Calculated properties

| compound | symmetry | method | result |
|---|---|---|---|
| InSiZr6 | P-6m2 | PET-OMAD-S (machine-learned potential) | energy of formation -0.33 eV per atom |
| GeTa | Fm-3m | PBEsol | elastic constant C44 27.95 GPa; Poisson's ratio (Hill average) 0.326; longitudinal speed of sound in a polycrystal 4.603 km/s; transverse speed of sound in a polycrystal 2.339 km/s; elastic Debye temperature 300.3 K |